Simulation summary

With DFT-PBEsol, we obtain for the band of the Si-O stretch of O bonded to Hf and Si (mixed with the Hf-O stretch of O bonded to Hf and Si; one mode per cell) at the reacting site before the step O-Hf(OMe)3* → O-HfH(OMe)2* + H2C=O (earlier: Hf(OMe)4 monomer binds at O-H and loses OMe as MeOH) on (101)-oriented alpha-cristobalite SiO₂ with 4.9 Q3 Si-OH surface sites per nm² (slab model with a cell area of 1.6 nm²) (remark: not checked against measurements) an integrated IR absorption intensity per cell, polarised along the surface normal of 460 km/mol.